Computed values

Compound, Space group, Case, Method, Result
Li2CuGaAs2, R3m, at 10 GPa, DFT (PBE), average DOS within approximately ±0.2 eV of the Fermi level 0.067 states/eV per atom
CuCrPbO₄, "C2/m, No. 12", -, DFT (r2SCAN), maximum local spin moment 2.810 μB